First-principles data

RhPt2B (Pmmn), neutral V_Pt center, vs. pure elements, 32 atoms/cell
functional: r²SCAN
formation energy: 1.25 eV

NbW2 (Fd-3m), Y_Nb center, substitution level 1/8
functional: GGA-PBEsol
substitution energy: -0.09 eV

Ge7Si5C2 (R3m), Sn substituting for Ge (site 7 of 7), 1 in 21
functional: LDA
remark: doubtful: it includes the strain energy of another functional's geometry
substitution energy: 0.97 eV

RuBiSb (P21/c), (1 0 0) slab, 11.4-Å-thick slab
functional: GGA-PBEsol
work function: 4.38 eV

Ga7P2As5 (I-4m2), neutral V_As center (site 2 of 3), vs. pure elements, 28 atoms/cell
functional: MACE-MPA-0 (machine-learned potential)
formation energy: 2.53 eV

Bi3SbO2S4 (Cm)
functional: evGW0@PBEsol
computed band gap: 1.88 eV

Au5BiS4 (P-1), (1 0 0) slab, 4.0-Å-thick slab
functional: r2SCAN+SOC
remark: doubtful: it includes the strain energy of another functional's geometry
surface energy: 0.32 J/m²

LaPd6Te2 (I4mm), (100) surface, 4.1 Å film
functional: r²SCAN
work function: 4.00 eV

Ta2SnO6 (C2/m), (1 1 0) slab, 3.5-Å-thick slab
functional: GGA-PBEsol
remark: doubtful: the cell's symmetry or starting geometry may have kept it from a lower structure
ionization potential: 6.45 eV

HfZr2S4Se2 (P-3m1), neutral S_Se center, vs. pure elements, 36 atoms/cell
functional: PET-OMAD-S (machine-learned potential)
remark: doubtful: it includes the strain energy of another functional's geometry
formation energy: -0.35 eV

Zr4N5, (100) slab, ~11 Å thick, outermost N replaced by P
functional: r²SCAN
computed band gap: 0.00 eV

In4AlP4As (I-4m2), Si_Al center, substitution level 1/5
functional: r²SCAN
lattice constant a: 4.141 Å
lattice constant c: 29.30 Å
mean distance from the doped site to its 4 nearest neighbours: 2.328 Å
change in volume per atom: 0.085 %

Y4N2S2Se (C2/m)
functional: GGA-PBEsol
lowest optical phonon at the zone centre (negative if imaginary): 102.7 cm⁻¹

Hf2ZrTiSe8, S_Se center (site 2 of 4) in a sheet, substitution level 1/16
functional: HSE12
computed widest gap near the Fermi level: 1.288 eV
computed gap between filled and empty levels: 1.288 eV

ScNiGa2 (Cmcm), (0 0 1) slab, 9.6-Å-thick slab
functional: r²SCAN
mean distance to the nearest neighbour: 2.488 Å
distance between the film's outermost nuclei: 8.800 Å
shortest distance between two atoms: 2.390 Å

Ni6SbTe2 (I4mm), (1 0 0) slab, 7.5-Å-thick slab
functional: HSE
computed band gap: 0.00 eV